ReWCr10 (No. 2)
functional: DFT (r2SCAN)
average distance between Re and its 14 nearest neighbours: 2.685 Å